* CF3C(O)2CHC(CF3)O adsorbed on Ir(100): rev-vdW-DF2 shortest O–Ir bond length between adsorbate and surface 2.00 Å, shortest C–Ir bond length between adsorbate and surface 2.07 Å, r<sub>max</sub>(O–C), adsorbate-internal bonds 1.46 Å, d<sub>max</sub>(C-C) within the adsorbate 1.57 Å, r<sub>max</sub>(C–F), adsorbate-internal bonds 1.35 Å